DFT results

r²SCAN predicts that a (210)-oriented murdochite-type Mg6MnO8 surface has a surface energy of 1.86 J/m2. r²SCAN predicts that a (001)-oriented Li3FeSi2O7 surface [P21] has a surface energy of 0.83 J/m2. r²SCAN predicts that a (001)-oriented Ba2MgO3 surface [Fddd] (remark: perhaps lowered by a distortion) has a surface energy of 0.21 J/m2. PBEsol gives a (001)-oriented Ti2Re surface [I4/mmm] a surface energy of 1.65 J/m2. r²SCAN predicts that a (110)-oriented CsCrN2 surface [Fd-3m] has a surface energy of 0.61 J/m2. r2SCAN+rVV10 gives a (100)-oriented Pb3SiTe4 surface [Pm-3m] a surface energy of 0.27 J/m2. r²SCAN gives a (110)-oriented HfFeAl surface [Cmcm] a surface energy of 2.26 J/m2. r2SCAN+rVV10 predicts that a (210)-oriented In4SbAs3 surface [P-43m] has a surface energy of 0.79 J/m2.